{"compound": "ScFe4Ga", "space_group": "F-43m", "system": "Cu substituting for Fe, 1 in 16", "method": "DFT-PBEsol", "substitution energy [eV]": 0.43}
{"compound": "chalcopyrite CuInSe2", "space_group": "I-42d", "system": "Ca substituting for In, 1 in 8", "method": "DFT-HSE06", "remark": "doubtful: it includes the strain energy of another functional's geometry", "substitution energy [eV]": -1.08}
{"compound": "monoclinic Cd3HgZn2Te6", "space_group": "No. 6", "system": "Cl_Te center (next to 1 Cd and 3 Zn), 1 out of 12", "method": "DFT (LDA)", "remark": "doubtful: it includes the strain energy of another functional's geometry", "substitution energy [eV]": 0.37}
{"compound": "monoclinic K2SnHfSe4", "space_group": "No. 10", "system": "In_Sn center, 1 out of 4", "method": "vdW-DF-cx", "remark": "doubtful: it includes the strain energy of another functional's geometry", "substitution energy [eV]": 0.21}
{"compound": "tetragonal Al", "space_group": "No. 139", "system": "In_Al center, 1 out of 36", "method": "DFT-r2SCAN", "substitution energy [eV]": 0.84}
{"compound": "trigonal ordered Ga0.5Al0.5As0.5Sb0.5", "space_group": "No. 156", "system": "Bi_Sb center (next to 4 Ga), 1 out of 9", "method": "DFT-PBEsol", "substitution energy [eV]": 0.46}
{"compound": "rhombohedral Sb2Se2Te", "space_group": "No. 160", "system": "Zr_Sb center (next to 6 Se), 1 out of 14", "method": "rVV10", "substitution energy [eV]": -2.34}
{"compound": "La4Zr3O12", "space_group": "R-3", "system": "N substituting for O (4-fold site), 1 in 24", "method": "r2SCAN+D3(BJ)-ATM", "remark": "doubtful: it includes the strain energy of another functional's geometry", "substitution energy [eV]": 5.54}
{"compound": "SbSeCl", "space_group": "P63mc", "system": "Te substituting for Se, 1 in 18", "method": "rVV10", "substitution energy [eV]": 0.23}
{"compound": "chalcopyrite CuGaS2", "system": "Sb_S center, 1 out of 16", "method": "DFT (LDA)", "remark": "doubtful: it includes the strain energy of another functional's geometry", "substitution energy [eV]": 2.46}
{"compound": "cubic TaCoGe", "space_group": "No. 216", "system": "Ni_Co center, 1 out of 8", "method": "SevenNet-l3i5 (machine-learned potential)", "substitution energy [eV]": -0.17}
{"compound": "PbTe3", "space_group": "P4/nmm", "system": "Cl substituting for Te (next to 6 Te), 1 in 24", "method": "DFT-HSE06", "remark": "doubtful: it includes the strain energy of another functional's geometry", "substitution energy [eV]": -0.53}
{"compound": "Zr3TiTe8", "system": "Bi substituting for Te (next to 1 Ti and 2 Zr) in a sheet, 1 in 24", "method": "vdW-DF2", "remark": "doubtful: it includes the strain energy of another functional's geometry", "substitution energy [eV]": 1.55}
{"compound": "cubic TiRhCu4", "space_group": "No. 216", "system": "Hf_Ti center, 1 out of 4", "method": "r2SCAN+SOC", "substitution energy [eV]": -0.65}
{"compound": "chalcopyrite-type CuPN2", "system": "Ir_Cu center, 1 out of 10", "method": "DFT-HSE06", "substitution energy [eV]": 3.68}
{"compound": "cubic RhPtGe", "space_group": "No. 216", "system": "Pd_Rh center, 1 out of 8", "method": "SevenNet-l3i5 (machine-learned potential)", "substitution energy [eV]": -0.02}
{"compound": "monoclinic ordered MgSiP1.5As0.5", "space_group": "No. 5", "system": "Te_As center, 1 out of 8", "method": "DFT (LDA)", "remark": "doubtful: it includes the strain energy of another functional's geometry", "substitution energy [eV]": 1.07}
{"compound": "monoclinic Ag3In", "space_group": "No. 12", "system": "Ga_In center, 1 out of 8", "method": "DFT-r2SCAN", "substitution energy [eV]": 0.31}
{"compound": "La2Rh3Zn", "space_group": "R-3m", "system": "Al substituting for Zn, 1 in 4", "method": "r2SCAN+SOC", "substitution energy [eV]": -0.96}
{"compound": "orthorhombic Hf2ZrIrAu2Al3", "space_group": "No. 38", "system": "Ti_Zr center, 1 out of 4", "method": "DFT-HSE06", "substitution energy [eV]": 0.68}
{"compound": "CdZn6S7 (cadmium zinc sulfide)", "space_group": "R3m", "system": "substitutional boron on the zinc site (site 2 of 6), 1 of 18 replaced", "method": "DFT-HSE06", "remark": "doubtful: it includes the strain energy of another functional's geometry", "substitution energy [eV]": 4.07}
{"compound": "trigonal Hf3S2Te4", "space_group": "No. 156", "system": "As_Te center (site 1 of 4), 1 out of 16", "method": "PET-OMat-S (machine-learned potential)", "remark": "doubtful: it includes the strain energy of another functional's geometry", "substitution energy [eV]": 0.72}
{"compound": "Zr3Ti5N8", "space_group": "F222", "system": "C substituting for N (site 2 of 5), 1 in 16", "method": "DFT-HSE06", "substitution energy [eV]": 1.35}
{"compound": "orthorhombic Sr2MgIr4Sb3", "space_group": "No. 21", "system": "Pd_Ir center (site 1 of 3), 1 out of 12", "method": "DFT-PBEsol", "substitution energy [eV]": -0.60}
{"compound": "NaCl-type PuP", "system": "As_P center, 1 out of 16", "method": "PET-OMat-S (machine-learned potential)", "substitution energy [eV]": 0.38}
{"compound": "cubic Fe2AlGe", "space_group": "No. 225", "system": "Co_Fe center, 1 out of 16", "method": "DFT-r2SCAN", "remark": "doubtful: the cells may be in different spin or electronic states, so their differences needn't come from the stated change", "substitution energy [eV]": -1.04}
{"compound": "tetragonal BaPt2P", "space_group": "No. 141", "system": "Te_P center, 1 out of 8", "method": "DFT-r2SCAN", "substitution energy [eV]": 0.56}
{"compound": "tetragonal LaZrGe", "space_group": "No. 139", "system": "Ga_Ge center, 1 out of 10", "method": "DFT (LDA)", "remark": "doubtful: it includes the strain energy of another functional's geometry", "substitution energy [eV]": 0.83}
{"compound": "tetragonal Hf4MoPd", "space_group": "No. 123", "system": "Ta_Hf center (next to 9 Hf, 1 Mo and 4 Pd), 1 out of 16", "method": "DFT-r2SCAN", "substitution energy [eV]": 0.49}
{"compound": "TiPdSi", "space_group": "Pnma", "system": "Ge substituting for Si, 1 in 8", "method": "mBEEF", "remark": "doubtful: it includes the strain energy of another functional's geometry", "substitution energy [eV]": 0.21}
{"compound": "tetragonal GaAs", "space_group": "No. 136", "system": "Bi_As center, 1 out of 16", "method": "vdW-DF-C09", "remark": "doubtful: it includes the strain energy of another functional's geometry", "substitution energy [eV]": 1.07}
{"compound": "rhombohedral Au7In6Sn2", "space_group": "No. 146", "system": "Zn_In center (11-fold site), 1 out of 12", "method": "DFT-r2SCAN", "substitution energy [eV]": -0.04}